Calculated properties

crystal	symmetry	case	method	remark	result
NiCu$_5$	P2/m	-	DFT (LDA)	-	density of electronic states g(E) within roughly 0.2 eV on either side of the Fermi level 0.424 states/eV per atom
Ni$_7$Au	Fm-3m	-	optB88-vdW	-	density of electronic states g(E) within roughly 0.2 eV on either side of the Fermi level 1.731 states/eV per atom; electron spin polarization in an energy window around E$_F$ -80.16 %; maximum local spin moment 0.661 μB
Ta$_3$W$_2$Nb	P4/mmm	-	WC	-	density of electronic states g(E) within roughly 0.2 eV on either side of the Fermi level 0.951 states/eV per atom
Sr$_2$CdIn$_3$	Cm	-	hybrid DFT (HSE06)	-	density of electronic states g(E) within roughly 0.2 eV on either side of the Fermi level 0.306 states/eV per atom
InPtAl$_5$	P4/mmm	-	r²SCAN+rVV10	-	density of electronic states g(E) within roughly 0.2 eV on either side of the Fermi level 0.369 states/eV per atom
Y$_3$PdAg$_2$	P-3m1	-	WC	-	density of electronic states g(E) within roughly 0.2 eV on either side of the Fermi level 0.689 states/eV per atom
HfNiGe$_2$	P4/nmm	-	DFT (r2SCAN)	-	density of electronic states g(E) within roughly 0.2 eV on either side of the Fermi level 0.550 states/eV per atom
ZrCuIn	P6$_3$mc	constrained to the ZrAuIn lattice	vdW-DF3-opt2	-	density of electronic states g(E) within roughly 0.2 eV on either side of the Fermi level 0.466 states/eV per atom
Ti$_2$Pd$_2$LiAg	Amm2	-	BEEF-vdW	-	density of electronic states g(E) within roughly 0.2 eV on either side of the Fermi level 0.861 states/eV per atom
La$_3$P$_2$S	P-3m1	-	WC	-	density of electronic states g(E) within roughly 0.2 eV on either side of the Fermi level 0.318 states/eV per atom
CaYC$_4$	Cmmm	-	N12	-	density of electronic states g(E) within roughly 0.2 eV on either side of the Fermi level 0.154 states/eV per atom
Y$_2$HfIn$_3$	P4/mmm	-	DFT (r2SCAN)	-	density of electronic states g(E) within roughly 0.2 eV on either side of the Fermi level 0.807 states/eV per atom; orientationally averaged unscreened plasma frequency 4.089 eV; ab-plane unscreened plasma frequency 4.469 eV; c-axis Drude plasma frequency 3.197 eV; (ρλ)_avg over directions 14.51 10⁻¹⁶ Ω m²; (ρλ)_ab 12.09 10⁻¹⁶ Ω m²
Ba$_2$MgInZn$_2$Ga$_4$	C222	-	PBEsol+D3(BJ)	doubtful	density of electronic states g(E) within roughly 0.2 eV on either side of the Fermi level 0.422 states/eV per atom
Mo$_4$PdSi$_5$	P4/mmm	-	MS-B86bl	-	density of electronic states g(E) within roughly 0.2 eV on either side of the Fermi level 0.771 states/eV per atom
LaAg$_2$Al$_2$	I4/mmm	-	SOGGA11	-	density of electronic states g(E) within roughly 0.2 eV on either side of the Fermi level 0.660 states/eV per atom
TiPd$_2$In	P4/mmm	-	r²SCAN+D3(BJ)-ATM	-	density of electronic states g(E) within roughly 0.2 eV on either side of the Fermi level 0.523 states/eV per atom; avg. Fermi velocity v$_F$ 3.710 10⁵ m/s